Simulation summary

triclinic Si2H4Cl3 (space group P1); r²SCAN+D4; E_form: -0.53 eV atom⁻¹